epsilon-diindium trisulfide, +4.5% shear strain between [0001] and [1-100] / PBEsol / lowest optical-branch frequency at the BZ center (negative for an imaginary mode) 60.49 1/cm
MoCuAl (P4/nmm) / LDA / computed E_gap 0.0 eV
Co3Ag2Ni (#12) / PET-OMat-S (machine-learned potential) / lowest optical-branch frequency at the BZ center (negative for an imaginary mode) 87.50 1/cm
LaScCu2 (#225) / HISS / DOS within ~0.2 eV of E_F 0.512 states/eV per atom
BeCd2O3 (#44), -1.6% biaxial strain in the (001) plane / LDA / computed direct band gap 0.454 eV
PbB2HfS6 (#148) / MACE-MPA-0 (machine-learned potential) / cell volume per atom 22 Å³/atom
LuPt (#63) / PBEsol / lowest optical-branch frequency at the BZ center (negative for an imaginary mode) 78.38 1/cm / λ_e-ph 0.325 / electron mean free path at 300 K 8.437 nm
CsKRb3F5 (Cm) / r²SCAN / mean nearest-neighbour (NN) distance of rubidium for a coordination number of 6 2.825 Å / mean nearest-neighbour (NN) distance of potassium for a coordination number of 6 2.731 Å